{"formula": "Mg5CoS6", "sg": "No. 12", "xc": "DFT (r2SCAN)", "mean Co-site bond distance (CN = 6) [Å]": 2.522}
{"formula": "Cu2Co2TeO6", "sg": "No. 12", "xc": "DFT (r2SCAN)", "mean Co-site bond distance (CN = 6) [Å]": 2.122}